DFT results

[DFT-r2SCAN] MnIrO4 (Cmmm): first-stage gravimetric O2 release capacity = 10.3 %